Simulation summary

At the DFT (r2SCAN) level, Rb2AgSbCl6 (space group Fm-3m) shows an electron density-of-states effective mass of 0.912 m0, a smallest principal value of the conduction-band effective mass tensor of 0.367 m0, a maximum directional electron effective mass of 0.367 m0, a splitting between the lowest and next conduction bands at the conduction band minimum of 2.11 eV, a m*_DOS,h of 1.234 m0 and a m_h* along the lightest direction of 0.454 m0. At the r2SCAN+rVV10 level, Ba₃Ag₂Te₄ (space group No. 8) shows an electron density-of-states effective mass of 0.56 m0, a smallest principal value of the conduction-band effective mass tensor of 0.19 m0, a maximum directional electron effective mass of 3.75 m0, a splitting between the lowest and next conduction bands at the conduction band minimum of 0.41 eV, a m*_DOS,h of 1.08 m0 and a m_h* along the lightest direction of 0.65 m0. At the DFT (r2SCAN) level, BiInO₃ (space group No. 62) shows an electron density-of-states effective mass of 1.10 m0, a smallest principal value of the conduction-band effective mass tensor of 0.50 m0, a maximum directional electron effective mass of 0.85 m0, a splitting between the lowest and next conduction bands at the conduction band minimum of 0.98 eV, a m*_DOS,h of 5.50 m0 and a m_h* along the lightest direction of 2.54 m0. According to DFT (r2SCAN), Na₂MgSnS₄ (space group No. 10) has an electron density-of-states effective mass of 0.44 m0, a smallest principal value of the conduction-band effective mass tensor of 0.28 m0, a maximum directional electron effective mass of 0.64 m0, a splitting between the lowest and next conduction bands at the conduction band minimum of 3.47 eV, a m*_DOS,h of 3.45 m0 and a m_h* along the lightest direction of 0.44 m0. According to DFT (r2SCAN), LaAgSe2 (space group P-421m) has an electron density-of-states effective mass of 0.31 m0, a smallest principal value of the conduction-band effective mass tensor of 0.28 m0, a maximum directional electron effective mass of 0.35 m0, a splitting between the lowest and next conduction bands at the conduction band minimum of 0.67 eV, a m*_DOS,h of 0.73 m0 and a m_h* along the lightest direction of 0.59 m0. At the DFT (r2SCAN) level, AgP6I (space group P-1) shows an electron density-of-states effective mass of 0.46 m0, a smallest principal value of the conduction-band effective mass tensor of 0.22 m0, a maximum directional electron effective mass of 1.23 m0, a splitting between the lowest and next conduction bands at the conduction band minimum of 0.32 eV, a m*_DOS,h of 2.02 m0 and a m_h* along the lightest direction of 0.23 m0. In experiments on CdSnP2 (I-42d), the electron mass is 0.035 m_e (density-of-states). At the DFT (r2SCAN) level, CdSnP₂ (space group No. 33) shows an electron density-of-states effective mass of 0.08 m0, a smallest principal value of the conduction-band effective mass tensor of 0.08 m0, a maximum directional electron effective mass of 0.10 m0, a splitting between the lowest and next conduction bands at the conduction band minimum of 0.48 eV, a m*_DOS,h of 0.69 m0 and a m_h* along the lightest direction of 0.31 m0. At the r2SCAN+rVV10 level, Cs₂AuSbCl₆ (space group No. 225) shows an electron density-of-states effective mass of 0.70 m0, a smallest principal value of the conduction-band effective mass tensor of 0.28 m0, a maximum directional electron effective mass of 0.28 m0, a splitting between the lowest and next conduction bands at the conduction band minimum of 2.98 eV, a m*_DOS,h of 0.93 m0 and a m_h* along the lightest direction of 0.31 m0. According to DFT (r2SCAN), BaCu2O2 (space group I41/amd) has an electron density-of-states effective mass of 0.412 m0, a smallest principal value of the conduction-band effective mass tensor of 0.297 m0, a maximum directional electron effective mass of 0.839 m0, a splitting between the lowest and next conduction bands at the conduction band minimum of 0.75 eV, a m*_DOS,h of 2.134 m0 and a m_h* along the lightest direction of 0.725 m0. According to r2SCAN+rVV10, KBaP (space group F-43m) has an electron density-of-states effective mass of 0.92 m0, a smallest principal value of the conduction-band effective mass tensor of 0.81 m0, a maximum directional electron effective mass of 0.81 m0, a splitting between the lowest and next conduction bands at the conduction band minimum of 1.35 eV, a m*_DOS,h of 9.24 m0 and a m_h* along the lightest direction of 1.71 m0. At the DFT (r2SCAN) level, Li₂Be₂SiTe₅ (space group No. 5) shows an electron density-of-states effective mass of 1.52 m0, a smallest principal value of the conduction-band effective mass tensor of 0.59 m0, a maximum directional electron effective mass of 1.49 m0, a splitting between the lowest and next conduction bands at the conduction band minimum of 0.75 eV, a m*_DOS,h of 0.69 m0 and a m_h* along the lightest direction of 0.26 m0. At the DFT (r2SCAN) level, ordered Li₂CuSb₀.₅As₀.₅ (space group No. 122) shows an electron density-of-states effective mass of 1.27 m0, a smallest principal value of the conduction-band effective mass tensor of 0.38 m0, a maximum directional electron effective mass of 0.40 m0, a splitting between the lowest and next conduction bands at the conduction band minimum of 0.00 eV, a m*_DOS,h of 1.07 m0 and a m_h* along the lightest direction of 0.26 m0. At the r2SCAN+rVV10 level, SrAgP (space group P63/mmc) shows an electron density-of-states effective mass of 2.14 m0, a smallest principal value of the conduction-band effective mass tensor of 0.40 m0, a maximum directional electron effective mass of 1.92 m0, a splitting between the lowest and next conduction bands at the conduction band minimum of 0.11 eV, a m*_DOS,h of 0.39 m0 and a m_h* along the lightest direction of 0.14 m0. According to r2SCAN+D4, AlSi3C3N (space group C2221) has an electron density-of-states effective mass of 0.51 m0, a minimum interband spacing to the next-higher band over near-edge electron states of 0.00 eV, a smallest principal value of the conduction-band effective mass tensor of 0.30 m0, a maximum directional electron effective mass of 0.37 m0, a splitting between the lowest and next conduction bands at the conduction band minimum of 0.00 eV and a m*_DOS,h of 2.56 m0. At the DFT (r2SCAN) level, 3R-ZrCl₂ shows an electron density-of-states effective mass of 2.70 m0, a smallest principal value of the conduction-band effective mass tensor of 0.81 m0, a maximum directional electron effective mass of 0.92 m0, a splitting between the lowest and next conduction bands at the conduction band minimum of 1.09 eV, a m*_DOS,h of 3.33 m0 and a m_h* along the lightest direction of 0.47 m0. At the DFT (r2SCAN) level, CuBe₂GaSe₄ (space group No. 82) shows an electron density-of-states effective mass of 0.668 m0, a smallest principal value of the conduction-band effective mass tensor of 0.273 m0, a maximum directional electron effective mass of 0.531 m0, a splitting between the lowest and next conduction bands at the conduction band minimum of 2.11 eV, a m*_DOS,h of 2.172 m0 and a m_h* along the lightest direction of 0.825 m0. According to r2SCAN+D4, CdI2-type PtO₂ has an electron density-of-states effective mass of 3.46 m0, a minimum interband spacing to the next-higher band over near-edge electron states of 1.28 eV, a smallest principal value of the conduction-band effective mass tensor of 0.88 m0, a maximum directional electron effective mass of 1.36 m0, a splitting between the lowest and next conduction bands at the conduction band minimum of 1.50 eV and a m*_DOS,h of 10.43 m0. According to DFT (r2SCAN), TlInBr₂ (space group No. 51) has an electron density-of-states effective mass of 0.44 m0, a smallest principal value of the conduction-band effective mass tensor of 0.20 m0, a maximum directional electron effective mass of 0.36 m0, a splitting between the lowest and next conduction bands at the conduction band minimum of 0.98 eV, a m*_DOS,h of 0.52 m0 and a m_h* along the lightest direction of 0.19 m0. At the DFT (r2SCAN) level, ScSn₂SbO₈ (space group No. 3) shows an electron density-of-states effective mass of 0.33 m0, a smallest principal value of the conduction-band effective mass tensor of 0.31 m0, a maximum directional electron effective mass of 0.37 m0, a splitting between the lowest and next conduction bands at the conduction band minimum of 2.81 eV, a m*_DOS,h of 11.70 m0 and a m_h* along the lightest direction of 3.62 m0. At the DFT (r2SCAN) level, Po₂TeO₆ (space group No. 164) shows an electron density-of-states effective mass of 1.22 m0, a smallest principal value of the conduction-band effective mass tensor of 0.33 m0, a maximum directional electron effective mass of 0.33 m0, a splitting between the lowest and next conduction bands at the conduction band minimum of 1.96 eV, a m*_DOS,h of 2.84 m0 and a m_h* along the lightest direction of 1.29 m0. At the DFT (r2SCAN) level, γ-Bi₂WO₆ shows an electron density-of-states effective mass of 3.36 m0, a smallest principal value of the conduction-band effective mass tensor of 0.76 m0, a splitting between the lowest and next conduction bands at the conduction band minimum of 0.03 eV, a m*_DOS,h of 5.18 m0, a m_h* along the lightest direction of 2.53 m0 and a m_h* along the heaviest direction of 6.77 m0. According to r2SCAN+rVV10, SrPb₃GeSe₅ (space group No. 160) has an electron density-of-states effective mass of 0.29 m0, a smallest principal value of the conduction-band effective mass tensor of 0.21 m0, a maximum directional electron effective mass of 0.87 m0, a splitting between the lowest and next conduction bands at the conduction band minimum of 0.86 eV, a m*_DOS,h of 0.34 m0 and a m_h* along the lightest direction of 0.23 m0. According to r2SCAN+rVV10, CaCN2 (space group R-3m) has an electron density-of-states effective mass of 0.62 m0, a smallest principal value of the conduction-band effective mass tensor of 0.50 m0, a maximum directional electron effective mass of 0.99 m0, a splitting between the lowest and next conduction bands at the conduction band minimum of 2.76 eV, a m*_DOS,h of 1.92 m0 and a m_h* along the lightest direction of 0.59 m0. At the r2SCAN+D4 level, AlTe₆I₃ (space group No. 167) shows an electron density-of-states effective mass of 1.22 m0, a minimum interband spacing to the next-higher band over near-edge electron states of 0.12 eV, a smallest principal value of the conduction-band effective mass tensor of 0.38 m0, a maximum directional electron effective mass of 0.80 m0, a splitting between the lowest and next conduction bands at the conduction band minimum of 0.24 eV and a m*_DOS,h of 2.02 m0. According to r2SCAN+D4, AgCuI₂ (space group No. 115) has an electron density-of-states effective mass of 0.20 m0, a minimum interband spacing to the next-higher band over near-edge electron states of 0.89 eV, a smallest principal value of the conduction-band effective mass tensor of 0.21 m0, a maximum directional electron effective mass of 0.22 m0, a splitting between the lowest and next conduction bands at the conduction band minimum of 1.30 eV and a m*_DOS,h of 3.29 m0. At the DFT (r2SCAN) level, BaMn₂As₂ (space group No. 139) shows an electron density-of-states effective mass of 0.64 m0, a smallest principal value of the conduction-band effective mass tensor of 0.29 m0, a maximum directional electron effective mass of 0.97 m0, a splitting between the lowest and next conduction bands at the conduction band minimum of 0.46 eV, a m*_DOS,h of 1.69 m0 and a m_h* along the lightest direction of 0.48 m0. According to DFT (r2SCAN), β-NaGaO₂ has an electron density-of-states effective mass of 0.37 m0, a smallest principal value of the conduction-band effective mass tensor of 0.36 m0, a maximum directional electron effective mass of 0.39 m0, a splitting between the lowest and next conduction bands at the conduction band minimum of 3.74 eV, a m*_DOS,h of 4.59 m0 and a m_h* along the lightest direction of 1.89 m0. At the DFT (r2SCAN) level, stannite-type CuMn₂InSe₄ shows an electron density-of-states effective mass of 0.25 m0, a smallest principal value of the conduction-band effective mass tensor of 0.24 m0, a maximum directional electron effective mass of 0.32 m0, a splitting between the lowest and next conduction bands at the conduction band minimum of 1.15 eV, a m*_DOS,h of 6.51 m0 and a m_h* along the lightest direction of 2.59 m0. According to DFT (r2SCAN), Mg3P2 (space group P-3m1) has an electron density-of-states effective mass of 0.56 m0, a smallest principal value of the conduction-band effective mass tensor of 0.26 m0, a maximum directional electron effective mass of 0.41 m0, a splitting between the lowest and next conduction bands at the conduction band minimum of 3.54 eV, a m*_DOS,h of 0.77 m0 and a m_h* along the lightest direction of 0.17 m0. According to r2SCAN+rVV10, KInTe₂ (space group No. 140) has an electron density-of-states effective mass of 0.30 m0, a smallest principal value of the conduction-band effective mass tensor of 0.26 m0, a maximum directional electron effective mass of 0.33 m0, a splitting between the lowest and next conduction bands at the conduction band minimum of 2.26 eV, a m*_DOS,h of 1.91 m0 and a m_h* along the lightest direction of 0.56 m0. According to DFT (r2SCAN), perovskite TlCrO₃ has an electron density-of-states effective mass of 0.50 m0, a smallest principal value of the conduction-band effective mass tensor of 0.46 m0, a maximum directional electron effective mass of 0.52 m0, a splitting between the lowest and next conduction bands at the conduction band minimum of 1.77 eV, a m*_DOS,h of 4.33 m0 and a m_h* along the lightest direction of 3.02 m0. According to r2SCAN+rVV10, RbLiSn2O3 (space group R-3c) has an electron density-of-states effective mass of 3.00 m0, a smallest principal value of the conduction-band effective mass tensor of 0.55 m0, a maximum directional electron effective mass of 0.87 m0, a splitting between the lowest and next conduction bands at the conduction band minimum of 0.70 eV, a m*_DOS,h of 0.47 m0 and a m_h* along the lightest direction of 0.35 m0.